Q: What does r²SCAN give for monoclinic NaUOsO₆ (space group P2₁, No. 4)?
A: The magnetic moment per atom is 0.0 Bohr magnetons per atom.